gaseous GaCl3(NHMe2), name: trichloro(dimethylamine)gallium by ωB97M-V without VV10//ωB97X-D3(BJ) → magnitude of the dipole moment 6.54 D